At the PET-OMat-S (machine-learned potential) level, TiRhAu (C2/c, no. 15) (remark: without LO-TO splitting) shows a highest phonon wavenumber at q = 0 (without LO–TO splitting) of 223 1/cm.
At the DFT (r2SCAN) level, CdAl<sub>4</sub>As<sub>4</sub>Se (R3m, no. 160) (remark: without LO-TO splitting) shows a highest phonon wavenumber at q = 0 (without LO–TO splitting) of 392 1/cm.
According to HSE12s, MgIrCuGa (F-43m) (remark: without LO-TO splitting) has a highest phonon wavenumber at q = 0 (without LO–TO splitting) of 312 1/cm.
According to DFT-PBEsol, YNiAuZn (R3m, no. 160) (+0.75% equibiaxial strain in (0001)) (remark: without LO-TO splitting) has a highest phonon wavenumber at q = 0 (without LO–TO splitting) of 212 1/cm.
At the DFT-PBEsol level, Ru2PtGa4 (I4/mmm) (remark: without LO-TO splitting) shows a highest phonon wavenumber at q = 0 (without LO–TO splitting) of 271 1/cm.
According to HISS, TiRh<sub>2</sub>Al<sub>3</sub> (P4/mmm, no. 123) (+1.5% equibiaxial strain in (001), other strain components zero) (remark: without LO-TO splitting) has a highest phonon wavenumber at q = 0 (without LO–TO splitting) of 399 1/cm.
According to DFT-PBEsol, TeSe<sub>3</sub>O (P1, no. 1) (remark: without LO-TO splitting) has a highest phonon wavenumber at q = 0 (without LO–TO splitting) of 544 1/cm.
According to PET-OMat-S (machine-learned potential), LiPd<sub>2</sub>Sn (Fm-3m, no. 225) (remark: without LO-TO splitting) has a highest phonon wavenumber at q = 0 (without LO–TO splitting) of 336 1/cm.
At the DFT (r2SCAN) level, Sn<sub>2</sub>GeSi<sub>5</sub> (Cmm2, no. 35) (remark: without LO-TO splitting) shows a highest phonon wavenumber at q = 0 (without LO–TO splitting) of 454 1/cm.
At the DFT-PBEsol level, Li2PbGeS4 (I-42m) (+2.4% uniaxial strain along [001]) (remark: without LO-TO splitting) shows a highest phonon wavenumber at q = 0 (without LO–TO splitting) of 396 1/cm.
According to DFT (r2SCAN), K<sub>2</sub>BaTa<sub>2</sub>O<sub>7</sub> (I4/mmm, no. 139) (at a pressure of 8 GPa) (remark: without LO-TO splitting) has a highest phonon wavenumber at q = 0 (without LO–TO splitting) of 854 1/cm.
At the DFT-PBEsol level, Ge<sub>4</sub>MgSSe<sub>4</sub> (R3m, no. 160) (remark: without LO-TO splitting) shows a highest phonon wavenumber at q = 0 (without LO–TO splitting) of 266 1/cm.
According to DFT-PBEsol, Zr2TaNbGe2 (Immm) (remark: without LO-TO splitting) has a highest phonon wavenumber at q = 0 (without LO–TO splitting) of 272 1/cm.
At the HSE12 level, TiNbZn<sub>2</sub> (P4/mmm, no. 123) (uniaxial [100] strain of -2%) (remark: without LO-TO splitting) shows a highest phonon wavenumber at q = 0 (without LO–TO splitting) of 301 1/cm.
At the DFT-PBEsol level, VRe<sub>2</sub> (I4/mmm, no. 139) (remark: without LO-TO splitting) shows a highest phonon wavenumber at q = 0 (without LO–TO splitting) of 279 1/cm.
At the DFT-PBEsol level, corundum vanadium sesquioxide (remark: without LO-TO splitting) shows a highest phonon wavenumber at q = 0 (without LO–TO splitting) of 633 1/cm.